Calculated properties

| Formula | System | Functional | Remark | Net Ni growth per cycle (100 °C) [atoms/nm²] |
|---|---|---|---|---|
| thermal ALD of Ni on Ni(111) from Ni(dmap)2, then O2, then H2 | doses: 10 Pa for 2 s then 100 Pa for 10 s then 100 Pa for 10 s, with 5 s purges, dmap: 1-dimethylamino-2-propoxide | a mean-field microkinetic model on r2SCAN+rVV10//rev-vdW-DF2 (worse than guessing on published processes) | this model missed its lab check; the model has no sink for the precursor's carbon, so any that stays limits growth; self-limited growth, with solid C favoured | 0.64 |